Calculated properties

Si-doped GaSb (F-43m, 2.7×10²⁰ cm⁻³, 1.56% of Sb sites substituted), neutral dopants in a periodic supercell, lattice constants fixed at the undoped r2SCAN+rVV10 values, without SOC by TASK on r²SCAN geometries (remark: not checked against measurements) → ΔE_VBM (doped minus undoped, host cores aligned) 0.026 eV, valence-band-edge spectral weight after doping 99 %, Si character at the top of the valence band 0.8 %, dopant-induced CB edge shift (host-core reference) 0.018 eV, CBM spectral weight 99 %, Si-projected weight of the conduction-band edge 0.5 %
the gas-phase protolysis TiFI3 + HI → TiI4 + HF by ωB97X-D3(BJ) → 298 K reaction entropy at 1 bar -23.6 J/(mol K), ΔZPE_rxn 6.1 kJ/mol
rutile magnesium fluoride (space group P4_2/mnm), ruthenium interstitial by r²SCAN (remark: the spin is unsure; a lower state may be missing) → on-site magnetic moment of Ru in the -2 charge state, integrated over the PAW sphere 1.83 μ_B
molybdenum disilicide (MoSi2) (space group I4/mmm), vacancy-mediated rhodium diffusion, initial configuration Rh on Si site plus V(Si), ground-state pair has Rh shifted to the Mo site by r²SCAN → Bader charge on Rh in the most stable configuration -1.05 e, magnetic moment of Rh in the lowest-energy state 0 μ_B, relaxation volume in the lowest-energy state -0.8 Å³, d_min(Rh-Si) in the lowest-energy configuration 2.40 angstrom, d_min(Rh-Mo) in the lowest-energy configuration 2.62 angstrom
the reaction Ru(dmbd)* → Ru* + dmbd* on Al/Ru-terminated RuAl(110), dmbd: 2,3-dimethylbutadiene by optB88-vdW//rev-vdW-DF2 (remark: this method puts whole depositions too far uphill) → ΔE of reaction with adsorbates at infinite separation 0.24 eV
N2H4* → NH2NH* + H* on Mo(110) precovered with 3.6 PF3/nm², 1.12 nm² cell by optB88-vdW//rev-vdW-DF2 (remark: not checked against measurements) → ΔE of reaction with adsorbates at infinite separation -0.97 eV
H2O2/HCl oxidation of the Ge-Ge bond in GeH2(OH)-GeH3, a cluster model of germanium, in water, 3 more explicit waters, c(etchant) = 1 mol/L, etchant preassembled, oxidation in multiple steps by ωB97M-V/C-PCM//B3LYP-D4 (remark: this method missed its lab check; probably too high, as this functional overestimates saddles with a long O-O bond; ωB97M-V's barriers for Ge and SiGe are far above those from measured etch rates) → free energy of activation ΔG_act (25 °C, max. rise from reactants or any prior minimum, even off-path) 111.0 kJ/mol, log10 of the Eyring rate constant per bond (s⁻¹) at 25 °C and 1 M preassociated etchant -6.7
reaction Si2H6* + Cl* → SiH3SiH2* + HCl* on Si-terminated MnP-type RhSi(011) (axes b < a < c) precovered with 8.8 Cl per nm², 1.58 nm² of surface per periodic cell by harmonic transition-state theory on RPBE//rev-vdW-DF2 (remark: an adsorbed state may be short-lived; a lower minimum lies just before the saddle; DFT didn't follow the whole path) → log10 of the forward rate constant in s⁻¹ at 200 °C, per site at unit coverages -5.0, log10 of the forward rate constant in s⁻¹ at 300 °C, per site at unit coverages -2.3, log10 of the forward rate constant in s⁻¹ at 400 °C, per site at unit coverages -0.4